tetragonal copper dialuminide (CuAl₂) (space group I4/mcm, no. 140), Arᵢ defect, in a 1 bar argon atmosphere, barring compound formation by r²SCAN+rVV10 on rescaled r²SCAN geometries (remark: not checked against measurements; the small cell strains the interstitial, raising its energy) → log10 of the solubility in Ar atoms per host atom (100 °C) -90.1, log10 of the solubility in Ar atoms per host atom (400 °C) -53.0, log10 of the solubility in Ar atoms per host atom (800 °C) -35.7
cubic metallic rhodium (Rh) (space group Fm3̄m, no. 225), Arᵢ defect, in a 1 bar argon atmosphere, barring compound formation by r²SCAN+rVV10 on rescaled r²SCAN geometries (remark: not checked against measurements; the small cell strains the interstitial, raising its energy) → log10 of the solubility in Ar atoms per host atom (100 °C) -176.0, log10 of the solubility in Ar atoms per host atom (400 °C) -100.7, log10 of the solubility in Ar atoms per host atom (800 °C) -65.8